Computed values

Calculations on the reaction Cl* + H* → HCl(g) (recombinative desorption) at an adatom and the nearest rest atom (Si-Cl and Ge-H) on otherwise clean adatom-reconstructed Si(111)-2×2 surface (1.54 nm² supercell) with RPBE//r2SCAN+rVV10 (remark: r2SCAN+rVV10 missed its lab check on barriers) yield an activation barrier of 1.81 eV, a reverse barrier (from the adsorbed products) of 0.15 eV and an overall barrier (largest rise from any state to a later one, desorption included) of 1.81 eV.